Calculated properties

1. Al₂TaC₂ in Imm2, #44: HSE12s theoretical bandgap 0.0 eV
2. LuGe₃O₆H₃ in R3m, #160: mBJ theoretical bandgap 3.0 eV
3. HfMoS2Te2 in P-6m2: rev-vdW-DF2 theoretical bandgap 0.0 eV
4. Y₃CoC₄ in C2/m, #12, fixed Ca₃CoC₄ cell: r²SCAN theoretical bandgap 0.0 eV
5. CdSnZn₂Te₄ in C2, #5: MN15 theoretical bandgap 1.9 eV
6. Ag₃Rh₃Ir₆Al₄ in Cm, #8, pressurized to 4 GPa: HSE06 theoretical bandgap 0.0 eV
7. Co₂AlPb₂ in P-3m1, #164: HSE06 theoretical bandgap 0.0 eV
8. Ta₄InSnC₂ in P-6m2, #187: GAM theoretical bandgap 0.0 eV
9. FeAsP in P2/m, #10: r²SCAN theoretical bandgap 0.4 eV
10. Au₃Cu₂ in P-3m1, #164, uniaxial [11-20] strain of +1.2%: HSE06 theoretical bandgap 0.0 eV
11. PbCd4S3Se2 in R3m: r²SCAN theoretical bandgap 1.1 eV
12. TiAuIn2 in P4/mmm: HSE06 theoretical bandgap 0.0 eV
13. Cu₄Hg₂SnGeTe₈ in Amm2, #38: revM06 theoretical bandgap 1.7 eV
14. Hf7TiC2N2 in Pmm2: GGA-PBEsol theoretical bandgap 0.0 eV
15. tetragonal cesium lead bromide, uniaxial [001] strain of -2%: HSE06 theoretical bandgap 2.5 eV
16. CdBeZn2S4 in I-42m: HSE06 theoretical bandgap 3.5 eV
17. Ba₄SSe₃ in Cmmm, #65: TM theoretical bandgap 2.0 eV
18. CaSn₂S₃ in P-3m1, #164: HISS theoretical bandgap 1.1 eV
19. sulfur in C222₁, #20: GW (G₀W₀@r2SCAN) theoretical bandgap 3.0 eV [expt.: S (Fddd): band gap 2.5 eV]
20. FeB-type TiSi in Pnma, +3% shear strain between [010] and [001]: HSE06 theoretical bandgap 0.0 eV [expt.: unstrained TiSi (Pnma): band gap 0 eV (metallic, no gap)]
21. Ca₂Rh in I4/mmm, #139: HSE06 theoretical bandgap 0.0 eV
22. Co₆TiSi₄ in P-6m2, #187: HSE06 theoretical bandgap 0.0 eV
23. Au₂AgIn₂Sn in R3m, #160, (0001) in-plane biaxial strain of -3.6%: HSE06 theoretical bandgap 0.0 eV
24. SnSiO4 in Cmmm: PBE0 theoretical bandgap 4.5 eV